Compound; Symmetry; Case; Theory; Shortest C–S bond length, q = +2 [Å]; Displacement of C from the lattice site in charge state +2 [Å]; Shortest C–S bond length, q = +1 [Å]; Displacement of C from the lattice site in charge state +1 [Å]; Shortest C–S bond length, q = 0 [Å]; Displacement of C from the lattice site in charge state 0 [Å]
1T-hafnium disulphide; P-3m1, #164; C-on-S substitution; hybrid DFT (HSE06); 1.85; 2.14; 1.81; 1.49; 1.89; 1.37